First-principles data

Task: estimate the RPBE//r2SCAN+rVV10 result for the reaction In(CH3)2* → InCH3* + CH3* (decomposition of an adsorbed fragment; the group's CH3 moves to a surface In atom that is bonded to its site, and its In atom bonds to a surface In atom that is bonded to its site) at two bonded surface atoms (In-CH3 and P-In(CH3)2) on otherwise clean InP(110) surface (in-plane supercell area 1.47 nm²) (remark: not checked against measurements; the surface rearranged as it relaxed).
Answer: reaction energy 0.01 eV

Task: estimate the HSE result for the point defect Se_Ge in diamond-cubic Ge (ground-state structure at each charge state q).
Answer: relaxation volume (charge +2, Fermi level at the valence band top) 9.6 Å³, relaxation volume (charge +2, Fermi level at the conduction band bottom) 25.8 Å³, slope of the formation energy with tensile biaxial strain in the (001) plane (charge +2, Fermi level at the valence band top) -57 meV/% and slope of the formation energy with tensile strain under uniaxial stress along [110] (charge +2, Fermi level at the valence band top) -28 meV/%